Simulation summary

With WC, we obtain for MgBa$_{2}$Se$_{3}$ in Immm an effective mass of electrons of 0.41 m_0. With r²SCAN, we obtain for AlRbPH in P6$_{3}$mc an effective mass of electrons of 0.43 m_0. With LDA, we obtain for BiSrBaSbO$_{6}$ in Cm an effective mass of electrons of 0.41 m_0. With r2SCAN+D3(BJ), we obtain for TaLaSrBaO$_{6}$ in Cm an effective mass of electrons of 0.92 m_0. Calculations on ZrP$_{2}$O$_{6}$F$_{2}$ in P-3m1 with TPSS (remark: doubtful) yield an effective mass of electrons of 1.09 m_0. With PBEsol, we obtain for Pb$_{3}$Zn$_{3}$Se$_{5}$Te in P3m1 an effective mass of electrons of 0.65 m_0. Calculations on Ga2B2N3As in Cm with TASK yield an effective mass of electrons of 0.28 m_0. Calculations on ordered AlP$_{0.8}$As$_{0.2}$ in I-4m2 with r²SCAN (remark: doubtful) yield an effective mass of electrons of 0.34 m_0. With r²SCAN, we obtain for GaScCu$_{2}$S$_{4}$ in I-4 an effective mass of electrons of 0.81 m_0. With mBEEF, we obtain for YLaCN$_{2}$O$_{2}$ in P3m1 (remark: doubtful) an effective mass of electrons of 1.89 m_0. Calculations on Sn2AlNbO6 in Pmm2 with PBEsol (remark: doubtful: it relaxed to a cell whose proportions differ from the given one's by over 8%) yield an effective mass of electrons of 0.92 m_0. With PBEsol, we obtain for Cs5RbAu4I2 in C2/m an effective mass of electrons of 0.47 m_0. Calculations on PbSrTeO$_{6}$ in P312 with r²SCAN yield an effective mass of electrons of 0.44 m_0. With HSE06, we obtain for BAl$_{6}$Sb$_{6}$As in R3m (remark: doubtful: the gap is so narrow that the bands may be inverted) an effective mass of electrons of 0.09 m_0. Calculations on Al$_{6}$PAs$_{3}$Sb$_{2}$ in P3m1 with GAM yield an effective mass of electrons of 0.14 m_0. Calculations on ordered Ga$_{0.8}$Al$_{0.2}$P$_{0.6}$As$_{0.4}$ in Imm2 with HSE06 (remark: doubtful) yield an effective mass of electrons of 0.37 m_0.